Computed values

V_P[0] (site 1 of 3) in orthorhombic In₃P₂As [Pmm2] (24-atom simulation cell) was studied in LAK (remark: doubtful: the moment doesn't fit the electron count, so bands are partly filled on this k-mesh), where its net spin magnetic moment per cell equals 0.889 μB and its maximum atom-resolved spin moment equals 0.123 μB.

Within WC, Co_Li in rhombohedral LiMgH₃ [R3̄] (substitution level 1/8) is found to have a net spin magnetic moment per cell of 2 μB and a maximum atom-resolved spin moment of 1.561 μB.

Within SCAN+rVV10, Oᵢ[0] in tetragonal VTiTaO₆ [P4₂nm] (36-atom simulation cell) is found to have a net spin magnetic moment per cell of 6 μB and a maximum atom-resolved spin moment of 1.410 μB.

Within WC, P_S in tetragonal Cd₂OS [I4̄2d] (with 12.5% phosphorus) is found to have a net spin magnetic moment per cell of 1.002 μB and a maximum atom-resolved spin moment of 0.459 μB.